crystal	system	method	remark	initial-state O 1s core-level binding energy shift relative to the O average in the defect-free film [eV]	O 1s binding energy shift without final-state effects, relative to the same atom in the absence of the defect [eV]
amorphous InGaZnO4	O atom (neighbours Ga at 1.85 Å (which has 4 O), In at 2.12 Å (5 O), In at 2.15 Å (5 O); 3.6 Å from the defect) at an O vacancy (charge 0; the missing O was bonded to 3 In and 1 Ga; nearest metals Ga at 1.4 Å, In at 1.9 Å, In at 2.2 Å, In at 2.6 Å and Ga at 3.4 Å)	DFT (r2SCAN)	not checked against measurements; a learned potential made the glass; with the core hole its sign may differ	-0.07	-0.53